First-principles data

r²SCAN+D3(BJ)-ATM+SOC run on Ba2PN3 (space group P-1, no. 2) finished: calculated electronic band gap = 2.25 eV
r2SCAN run on Zr2Mo2SiGe (space group P2_1/m, no. 11) finished: calculated electronic band gap = 0.00 eV
HSE06 run on Ta2NbW3 (space group Cmmm, no. 65), (010) surface plane, 20.4 Å thick finished: calculated electronic band gap = 0.00 eV
PBE0@PBE run on anti-CdCl2-type Cs2O (space group R-3m), (11-20) surface, 6.2 Å film finished: calculated electronic band gap = 2.74 eV; vs measured: Cs2O (R-3m): band gap 2.0 eV (n-type)
DD-r²SCANH run on Nb3VO10 (space group Pm, no. 6) finished: calculated electronic band gap = 3.78 eV
LDA run on NiSb2 (space group Pa-3), (001) surface, 12.4 Å film finished: calculated electronic band gap = 0.00 eV
r²SCAN+D4 run on SrCaO4 (space group C2/m, no. 12) (remark: doubtful: it relaxed to a cell whose proportions differ from the given one's by over 8%) finished: calculated electronic band gap = 2.93 eV
PBEsol+D3(BJ) run on AgBi2S3Cl (space group P2_1/m, no. 11), (010) surface plane, 9.9 Å thick finished: calculated electronic band gap = 1.14 eV
SCAN+rVV10 run on VMoFe2 (space group P4/mmm, no. 123) finished: calculated electronic band gap = 0.00 eV
r²SCAN-L run on LaPdGe2, (001) slab, approximately 9 Å thick, with Y on the outermost La sites finished: calculated electronic band gap = 0.00 eV
HSE12s run on Cu8Ge (space group I4/mmm, no. 139), (100) surface plane, 15.3 Å thick finished: calculated electronic band gap = 0.00 eV
HSEsol run on Ag2PO4 (space group Fddd, no. 70), (001) surface plane, 14.8 Å thick finished: calculated electronic band gap = 0.00 eV
optPBE-vdW run on Zr3TaTe8 (space group R-3m) finished: calculated electronic band gap = 0.00 eV
HSE06 run on indium orthoarsenate (InAsO4) (space group I4_1/amd, no. 141), (110) surface plane, 9.7 Å thick finished: calculated electronic band gap = 3.65 eV
HSE06+D3(BJ) run on Sn2ZnO3 (space group Pmn2_1, no. 31) finished: calculated electronic band gap = 1.69 eV
HSE06 run on BeHg2Te3 (space group Cmc2_1, no. 36), (100) surface plane, 19.6 Å thick finished: calculated electronic band gap = 1.60 eV
HISS+SOC run on TaMoAs2 (space group P-3m1, no. 164), (10-10) surface plane, 11.5 Å thick finished: calculated electronic band gap = 0.00 eV
HSE06 run on B2PAs (space group I-42d, no. 122), (110) surface plane, 11.5 Å thick finished: calculated electronic band gap = 0.94 eV
LDA run on Cd3S2Te (space group P63mc), (10-10) surface, 3.7 Å film finished: calculated electronic band gap = 1.38 eV
r2SCAN run on GaAlAsSb (space group Cm, no. 8) finished: calculated electronic band gap = 0.00 eV
HSE06 run on Sc2Ni6B (space group Fm-3m, no. 225), (111) surface plane, 13.0 Å thick finished: calculated electronic band gap = 0.00 eV
HSE06 run on barium metatantalate (BaTa2O6) (space group P-31m, no. 162) finished: calculated electronic band gap = 5.92 eV; vs measured: BaTa2O6 (orthorhombic): band gap 4.1 eV
HSEsol run on CaO2 (space group Immm), (001) surface, 13.7 Å film finished: calculated electronic band gap = 3.93 eV
r2SCAN run on BaZn2Sb2 (space group P-3m1, no. 164), (10-11) surface plane, 10.5 Å thick finished: calculated electronic band gap = 0.54 eV